Computed values

[HSE06] a-Al0.5N0.5, Se incorporated on the Al site (remark: this method missed its lab check in oxides; a learned potential made the glass; only 2 of 6 sites gave a value): standard deviation over sites of the vertical level above valence band (charge +3 to +2) = 0.37 eV